Calculated properties

| compound | case | theory | remark | ⁷¹Ga C_Q [MHz] |
|---|---|---|---|---|
| low-density amorphous InGaZnO4 (5.24 g/cm³) | Ga atom (bonded to 4 O; 3.79 Å from the defect) at interstitial H (charge -1; as a hydroxyl; nearest metals Zn at 2.7 Å, In at 2.7 Å, Ga at 3.0 Å, Ga at 3.1 Å and In at 3.2 Å) | LAK on r2SCAN geometries | such values missed their lab check; a learned potential made the glass; metals trap two of the electrons, and in HSE06 such forms are almost never as stable as charge +1; includes a lasting rearrangement of the glass | 16.9 |
| In-Ga-O in the amorphous phase (In:Ga at. ratio 1:1) | Ga atom (bonded to 6 O; 3.29 Å from the defect) at an O vacancy holding one H (charge +1; as H on metal; the missing O was bonded to 1 In and 2 Ga; nearest metals Ga at 1.8 Å, In at 2.0 Å, Ga at 2.7 Å, Ga at 3.0 Å and In at 3.2 Å) | HSE06 on r2SCAN geometries | such values missed their lab check; a learned potential made the glass | -12.9 |